Calculations on CsLi₂ICl₂ (space group #121) with HSE06 yield a ΔE_f of -1.8 eV/atom.

Calculations on SnPb₆STe₆ (space group #160) with HSE06 yield a calculated E_g of 0.9 eV.